Calculated properties

compound; symmetry; case; method; remark; result
SbGaO3; Cm; -; r²SCAN; -; hole mass (harmonic mean over directions) 1.421 m_e
TiSiC₂; Pmc2₁; -; WC; -; hole mass (harmonic mean over directions) 0.564 m_e
Na₂LiPSe₄; I-4; -; GGA-PBEsol; -; hole mass (harmonic mean over directions) 0.872 m_e
H₂P₂ZrO₆; P-3; sheet, 2 monolayers; rVV10; -; hole mass (harmonic mean over directions) 3.899 m_e
Rb₂InBr₅; P4/mmm; -; PBEsol+D3; doubtful; hole mass (harmonic mean over directions) 0.992 m_e
Al₅PAsSb₃; Imm2; -; r²SCAN+D3(BJ); -; hole mass (harmonic mean over directions) 0.250 m_e
Al₃InPAsSb₂; Amm2; -; GGA-PBEsol; -; "hole mass (harmonic mean over directions) 0.185 m_e; shear modulus (Hill average) 30.86 GPa; Young's modulus (Hill average) 79.08 GPa; highest zone-centre vibration of the computed cell 355.5 cm⁻¹; energy of mixing from Al4PAsSb2 and In4PAsSb2 in the Amm2 structure 16.23 meV/atom; Poisson's ratio (Hill average) 0.281"
CsZnI₃; C2/m; -; MS0; -; hole mass (harmonic mean over directions) 0.793 m_e
germanous oxide (GeO); Imm2; sheet, 1 ML; rVV10; doubtful; hole mass (harmonic mean over directions) 2.695 m_e
RhTeBr; R3m; -; HISS; -; hole mass (harmonic mean over directions) 0.994 m_e
CsRbPtC₂; P3m1; -; r²SCAN; doubtful; hole mass (harmonic mean over directions) 0.368 m_e
WMoSSe₃; P2₁/m; sheet, 2 monolayers; r²SCAN+D3(BJ); -; hole mass (harmonic mean over directions) 1.064 m_e
As₃Se₂SCl₃; R3; -; rVV10; -; "hole mass (harmonic mean over directions) 0.827 m_e; shear modulus (Hill average) 17.44 GPa; Young's modulus (Hill average) 44.45 GPa; highest zone-centre vibration of the computed cell 290.1 cm⁻¹; energy of mixing from AsSeCl and AsSCl in the P3m1 structure 0.464 meV/atom; Poisson's ratio (Hill average) 0.274"
Ag₂HgGeSe₂Te₂; Fmm2; -; HSE; doubtful: the gap is so narrow that the bands may be inverted; hole mass (harmonic mean over directions) 0.121 m_e
dithallium oxide (Tl₂O); R-3m; sheet, 2 monolayers; LDA; -; hole mass (harmonic mean over directions) 0.172 m_e
hafnium molybdate (HfMo₂O₈); P-3m1; sheet, 1 ML; r²SCAN+rVV10; doubtful; hole mass (harmonic mean over directions) 5.800 m_e
CsKPdH2; I4mm; -; TPSS; -; hole mass (harmonic mean over directions) 1.617 m_e
BaCa₄TeSe₄; C2/m; -; r²SCAN; -; "hole mass (harmonic mean over directions) 0.482 m_e; energy of mixing from BaCa4Te5 and BaCa4Se5 in the C2/m structure 8.917 meV/atom"
LiSc₂NbN₄; Fmm2; -; GGA-PBEsol; doubtful; hole mass (harmonic mean over directions) 0.888 m_e
Pb₂SnSTe₂; P3m1; -; LDA; doubtful; hole mass (harmonic mean over directions) 0.116 m_e
Rb₆Na₂Au₄Bi₃Sb; Cm; -; r²SCAN; -; "hole mass (harmonic mean over directions) 1.435 m_e; energy of mixing from Rb3NaAu2Sb2 and Rb3NaAu2Bi2 in the Pm structure 1.557 meV/atom"
K₃InBr₄; I4/mmm; -; r²SCAN-L; -; hole mass (harmonic mean over directions) 0.452 m_e
Sr₃PbTe₄; P4/mmm; -; r²SCAN+rVV10; -; hole mass (harmonic mean over directions) 0.228 m_e
Ca2TeCl2; P-3m1; -; LDA; -; "hole mass (harmonic mean over directions) 0.562 m_e; shear modulus (Hill average) 20.62 GPa; Young's modulus (Hill average) 53.92 GPa; elastic constant C11 69.56 GPa; elastic constant C12 34.19 GPa"